Simulation summary

| crystal | symmetry | method | result |
|---|---|---|---|
| Li2PaPt2 | R-3m | r2SCAN meta-GGA | Pa 6d partial density of states at the Fermi level per eV per Pa atom 0.88; Pa 5f partial density of states at the Fermi level per eV per Pa atom 1.39; Pt 5d partial density of states at the Fermi level per eV per Pt atom 0.10 |
| orthorhombic Bi4La5S | Immm, no. 71 | r2SCAN+rVV10 | La 5d partial density of states at the Fermi level per eV per La atom 0.45; La 4f partial density of states at the Fermi level per eV per La atom 0.068; Bi 6s partial density of states at the Fermi level per eV per Bi atom 0.002; Bi 6p partial density of states at the Fermi level per eV per Bi atom 0.093; S 3p partial density of states at the Fermi level per eV per S atom 0.027 |
| Sc6MgSb2 | P-62m | r2SCAN meta-GGA | Sc 3d partial density of states at the Fermi level per eV per Sc atom 0.97; Sb 5s partial density of states at the Fermi level per eV per Sb atom 0.003; Sb 5p partial density of states at the Fermi level per eV per Sb atom 0.035 |
| orthorhombic La2MgRh2 | Immm, no. 71 | r2SCAN meta-GGA | La 5d partial density of states at the Fermi level per eV per La atom 0.97; La 4f partial density of states at the Fermi level per eV per La atom 0.078; Rh 4d partial density of states at the Fermi level per eV per Rh atom 0.35 |
| monoclinic In3N3Ti2Zr4 | C2/c, no. 15 | r2SCAN meta-GGA | Zr 4d partial density of states at the Fermi level per eV per Zr atom 0.61; Ti 3d partial density of states at the Fermi level per eV per Ti atom 0.98; In 5s partial density of states at the Fermi level per eV per In atom 0.012; In 5p partial density of states at the Fermi level per eV per In atom 0.16; N 2p partial density of states at the Fermi level per eV per N atom 0.047 |
| rhombohedral As4P3SY8 | R-3m, no. 166 | r2SCAN meta-GGA | Y 4d partial density of states at the Fermi level per eV per Y atom 0.22; As 4s partial density of states at the Fermi level per eV per As atom 0.001; As 4p partial density of states at the Fermi level per eV per As atom 0.051; P 3p partial density of states at the Fermi level per eV per P atom 0.047; S 3p partial density of states at the Fermi level per eV per S atom 0.028 |
| ZrPd12Al3 | P4/mmm | r2SCAN meta-GGA | Zr 4d partial density of states at the Fermi level per eV per Zr atom 0.50; Pd 4d partial density of states at the Fermi level per eV per Pd atom 0.59; Al 3p partial density of states at the Fermi level per eV per Al atom 0.14 |
| Y3Pt2 | P4/mbm | r2SCAN meta-GGA | Y 4d partial density of states at the Fermi level per eV per Y atom 0.62; Pt 5d partial density of states at the Fermi level per eV per Pt atom 0.11 |
| La4PtAl12 | Im-3m | r2SCAN meta-GGA | La 5d partial density of states at the Fermi level per eV per La atom 0.28; La 4f partial density of states at the Fermi level per eV per La atom 0.069; Pt 5d partial density of states at the Fermi level per eV per Pt atom 0.062; Al 3p partial density of states at the Fermi level per eV per Al atom 0.13 |
| CaFe4Ga8 | I4/mmm | r2SCAN meta-GGA | Ca 3d partial density of states at the Fermi level per eV per Ca atom 0.26; Fe 3d partial density of states at the Fermi level per eV per Fe atom 0.98; Ga 4s partial density of states at the Fermi level per eV per Ga atom 0.043; Ga 4p partial density of states at the Fermi level per eV per Ga atom 0.17 |
| La2NiPd | Amm2 | r2SCAN meta-GGA | La 5d partial density of states at the Fermi level per eV per La atom 0.89; La 4f partial density of states at the Fermi level per eV per La atom 0.085; Ni 3d partial density of states at the Fermi level per eV per Ni atom 0.28; Pd 4d partial density of states at the Fermi level per eV per Pd atom 0.10 |
| SrPt2Sb2 | I4/mmm | r2SCAN meta-GGA | Sr 4d partial density of states at the Fermi level per eV per Sr atom 0.31; Pt 5d partial density of states at the Fermi level per eV per Pt atom 0.27; Sb 5s partial density of states at the Fermi level per eV per Sb atom 0.046; Sb 5p partial density of states at the Fermi level per eV per Sb atom 0.32 |